According to r2SCAN+rVV10 with HSE06 band edges, a BiNbO4 (100) (Pnna)/SrCaGe (101) (Pnma) stack has a VBO (BiNbO4 relative to SrCaGe) of -3.00 eV and a CBO (BiNbO4 relative to SrCaGe) of 0.286 eV.
At the r2SCAN+rVV10 with HSE06 band edges level, an Ag2BaGeS4 (001) (I-42m)/ZrO2 (11-1) (P21/c) stack shows a VBO (Ag2BaGeS4 relative to ZrO2) of 2.39 eV and a CBO (Ag2BaGeS4 relative to ZrO2) of -1.19 eV.